First-principles data

When GaAl₄Sb₅ [Imm2, no. 44] is calculated with HSE06, the computed direct gap E_g^dir is 1.85 eV and the computed band gap with SOC is 1.38 eV. Experiment gives Al0.8Ga0.2Sb (alloy, F-43m) a band gap of 1.49 eV (300 K, cast ingot, p-type 8.6e17 to 2.8e18 cm-3, optical).